Calculated properties

1. InGa2N3 (Cm), -2% uniaxial strain along [010]: PW91 volume per atom 13 Å³/atom
2. NbSiC2 (P6_3mc): PET-OMat-S (machine-learned potential) (remark: without LO-TO splitting) ω_max(Γ) 708 cm-1
3. ordered ZnS0.8Se0.2 (Cm): DFT (r2SCAN) formation energy -1.0 eV atom⁻¹
4. TiPdZn2 (P4/mmm), +1.6% biaxial strain in the (100) plane: MACE-MPA-0 (machine-learned potential) energy difference ΔE with respect to the unstrained lattice 1.208 meV/atom, average in-plane normal stress (+ tensile, − compressive) 0.875 GPa
5. zinc-blende ZnS, +0.8% uniaxial strain along [111]: DFT-PBEsol energy difference ΔE with respect to the unstrained lattice 0.396 meV/atom, uniaxial stress (+ tensile, − compressive) 0.967 GPa
6. Ti2CoCu (P4/mmm): EAM (force field) G_VRH 32.43 GPa, E_VRH 89.38 GPa, elastic constant C11 209.5 GPa, elastic constant C12 37.45 GPa, elastic constant C13 119.2 GPa, elastic constant C33 129.4 GPa
7. Co2Ni2Al3 (R-3m), +2.4% biaxial strain in the (0001) plane, other dimensions held: PW91 net magnetic moment μ 0.4 μB/atom
8. CoPdSi2 (P4mm): PET-OMat-S (machine-learned potential) (remark: without LO-TO splitting) ω_max(Γ) 372 cm-1
9. BVSi2 (R3m): MACE-MPA-0 (machine-learned potential) volume per atom 12 Å³/atom
10. NaAuTe (P6_3/mmc), +0.5% uniaxial strain along [0001]: B3LYP calculated minimum vertical band gap 0.577 eV
11. LaScBr4Cl2 (Pm), +1.5% uniaxial strain along [001]: DFT (LDA) CBM effective mass 1.76 m₀
12. ZrHfCN (Cm), +3% biaxial strain in the (010) plane, other dimensions held: DFT (r2SCAN) electronic DOS in a window of about ±0.2 eV centered on the Fermi energy 0.246 states/eV per atom, energy difference ΔE with respect to the unstrained lattice 40.55 meV/atom, average in-plane normal stress (+ tensile, − compressive) 16.68 GPa
13. Fe2SbBr (R-3m): PET-OMat-S (machine-learned potential) (remark: without LO-TO splitting) ω_max(Γ) 246 cm-1
14. Al2B4N5P (Cm), -0.8% biaxial strain in the (001) plane: rev-vdW-DF2 calculated VBM–CBM gap 0.9 eV
15. Ta4VCN4 (Cm): DFT (r2SCAN) electronic DOS in a window of about ±0.2 eV centered on the Fermi energy 0.388 states/eV per atom
16. InGa2P2As (Imm2), -2.4% uniaxial strain along [100]: DFT-PBEsol volume per atom 22 Å³/atom
17. gallium orthophosphate (I-4): DFT (r2SCAN) lowest optical phonon frequency at Γ (imaginary shown as negative) 138.6 cm-1
18. NbWAl6 (P4/mmm): DFT-PBEsol (remark: without LO-TO splitting) ω_max(Γ) 371 cm-1
19. RuIrCu6Al8 (Cmmm), +1% uniaxial strain along [100]: DFT-PBE volume per atom 13 Å³/atom
20. Pb2BiNbO6 (Pmm2): DFT-PBE (remark: doubtful) directionally averaged hole effective mass (harmonic mean) 1.421 m₀
21. InGaAsSb (R3m), +2% biaxial strain in the (0001) plane: PET-OMat-S (machine-learned potential) energy difference ΔE with respect to the unstrained lattice 6.248 meV/atom, average in-plane normal stress (+ tensile, − compressive) 1.602 GPa
22. alpha-quartz SiO2 (P3121), +3% biaxial strain in the (11-20) plane, other dimensions held: HSE03 calculated VBM–CBM gap 7.0 eV [observed: unstrained SiO2 (quartz, P3121): band gap 9.0 eV (approximate)]
23. SnZnO2 (P4/nmm): rev-vdW-DF2 density 5.251 g/cm^3, mean distance to the closest neighbouring atom 2.141 Å, unit-cell parameter a 3.942 Å, length of lattice vector c 8.795 Å, average distance from the Zn site to its 4 nearest neighbors 2.012 Å
24. Cs3NbO8 (I-42m): MACE-MPA-0 (machine-learned potential) elastic constant C44 11.38 GPa, νH 0.326, polycrystalline longitudinal sound velocity 3.338 km/s, isotropic aggregate VS 1.697 km/s, ΘD (elastic) 208.6 K